compound	symmetry	system	theory	remark	minimum B–O interatomic distance in charge state +7 [Å]	minimum B–O interatomic distance in charge state +5 [Å]	minimum B–O interatomic distance in charge state +3 [Å]	minimum B–O interatomic distance in charge state +2 [Å]
distorted-rutile NbO2	I4_1/a	interstitial B (B_i)	r2SCAN	this charge state isn't settled	1.49	1.47	1.47	1.47